| crystal | space group | functional | remark | formation energy from the elements [eV per atom] | experiment |
|---|---|---|---|---|---|
| tetragonal W2N (ditungsten nitride) | I41/amd | PBEsol | - | -0.22 | W2N (Fm-3m): formation enthalpy = -71.13 kJ/mol, or -0.24573 eV/atom (298 K) |
| tetragonal In4P2AsSb | P-42m | AM05 | - | -0.15 | - |
| orthorhombic TaMoN2 | Imm2 | PBEsol | - | -0.97 | - |
| monoclinic HfGeSiS6 | P2 | WC | doubtful: it includes the strain energy of another functional's geometry | -0.51 | - |
| orthorhombic SrPbSn2O6 | Pmm2 | PBE | - | -1.76 | - |
| trigonal CuGaSeTe | P-3m1 | PBE+D3(BJ) | - | -0.05 | - |
| orthorhombic Ga4As3Sb | Amm2 | PBE+D3 | - | -0.29 | - |
| zinc-blende SiGe | F-43m | AM05 | doubtful: it includes the strain energy of another functional's geometry | 0.02 | - |
| cubic TaZn2 | Fd-3m | MACE-MPA-0 (machine-learned potential) | - | -0.10 | - |
| trigonal Sn3S5Se | P3m1 | PBE+D3(BJ) | - | -0.52 | - |
| monoclinic NbW2PdSi5 | Cm | PET-OMat-S (machine-learned potential) | - | -0.25 | - |
| orthorhombic TiMoSi4 | Amm2 | PBE | doubtful: it includes the strain energy of another functional's geometry | -0.30 | - |
| tetragonal ZrGeO4 (zirconium orthogermanate) | P-4m2 | PBEsol | - | -2.40 | - |
| tetragonal PF4Br | P4/nmm | PET-MAD-S 1.6 (machine-learned potential) | - | -2.15 | - |
| orthorhombic ZrTiSi2 | Pmmm | LDA | - | -0.60 | - |
| rhombohedral Sc2InAl2N5 | R-3m | PET-OMat-S+D3(BJ) (machine-learned potential) | - | -1.31 | - |
| rhombohedral Sc3GaO6 | R3 | SevenNet-l3i5 (machine-learned potential) | - | -3.07 | - |
| orthorhombic TiGeO4 | Pmn21 | PBE | - | -2.33 | - |
| trigonal WPtS3Te | P3m1 | PBE+D3(BJ) | - | -0.15 | - |
| rhombohedral La2Cr2Fe15 | R-3m | PBE | - | 0.09 | - |
| tetragonal WS3 (tungsten(VI) sulfide) | P4/nmm | rev-vdW-DF2 | doubtful: it includes the strain energy of another functional's geometry | -0.12 | - |
| tetragonal Al2O3 (aluminium oxide) | P-4m2 | PBEsol | - | -2.42 | Al2O3 (α, R-3c): formation enthalpy = -1675.7 kJ/mol |
| orthorhombic NaAgNiO2 | Cmc21 | PBE+U | - | -0.89 | - |
| Zr3W3Bi2 | R32 | PBE | - | 0.28 | - |
| MgZnSi2O6 | R3 | SevenNet-0+D3(BJ) (machine-learned potential) | - | -2.55 | - |
| rhombohedral NbMoAl10 | R-3 | PBE | doubtful: it includes the strain energy of another functional's geometry | -0.24 | - |
| tetragonal CsRb3Cl2Br2 | I4/mmm | PBE | - | -1.90 | - |
| PtRh2Al3 | Cmmm | PW91 | doubtful: it includes the strain energy of another functional's geometry | -1.03 | - |
| orthorhombic SrPbRu2O6 | Imm2 | WC | doubtful: it includes the strain energy of another functional's geometry | -1.43 | - |
| Ge6SSe3Te2 | C2/m | PET-MAD-S 1.6 (machine-learned potential) | - | -0.08 | - |
| lanarkite (Pb2SO5) | - | LDA | doubtful: it includes the strain energy of another functional's geometry | -1.66 | formation enthalpy = -1182 kJ/mol (298 K) |
| rhombohedral AgLiNb2O6 | R3 | PBE | - | -2.23 | - |